Q: What does DFT (LDA) give for PtSSe in R-3m?
A: The electronic density of states near the Fermi level (within about 0.2 eV) is 0.152 states/eV per atom.

Task: estimate the SG4 result for ScZrNi4Al2 in P-6m2.
Answer: electronic density of states near the Fermi level (within about 0.2 eV) 0.750 states/eV per atom

Task: estimate the DFT (PBEsol) result for MgScCu4 in F-43m (-1% uniaxial strain along [111]).
Answer: electronic density of states near the Fermi level (within about 0.2 eV) 0.529 states/eV per atom, strain energy per atom 0.861 meV/atom and uniaxial stress σ (positive in tension) -1.931 GPa

Task: estimate the DFT (r2SCAN) result for CaCd2PdPt in Cmcm (remark: doubtful).
Answer: electronic density of states near the Fermi level (within about 0.2 eV) 0.315 states/eV per atom